DFT results

compound  space group  system  method  remark  isotropic ²⁹Si hyperfine coupling a [MHz]  axial ²⁹Si hyperfine coupling b (A∥ = a + 2b) [MHz]
diamond cubic Si  Fd-3m, cubic  substitutional As dopant complexed with a substitutional Zn dopant (As_Si–Zn_Si), charge +1, spin 1, about C3v symmetry, nucleus: Si with 4 Si at 2.35 to 2.36 Å, 5.95 Å from the atom with the most spin, mean of 3 alike  PBEsol on HSE06 geometries  the ground state is unsure; probably depends on the cell's size; the isotropic part lacks core polarization  -2.73  -1.43